Task: estimate the r2SCAN+rVV10 result for an NbOI2-type monolayer of NbOI2 (at +4% strain along the halogen-bridged axis with the other axis held, uniform polarization reversal at fixed lattice, s is the path length over all atoms) (remark: not checked against measurements).
Answer: δ$_M$ along the M–O chain axis at s = 0.04 Å 0.09 Å, δ$_M$ along the M–O chain axis at s = 0.07 Å 0.07 Å, δ$_M$ along the M–O chain axis at s = 0.11 Å 0.05 Å, δ$_M$ along the M–O chain axis at s = 0.16 Å 0.02 Å and δ$_M$ along the M–O chain axis at s = 0.2 Å 0.00 Å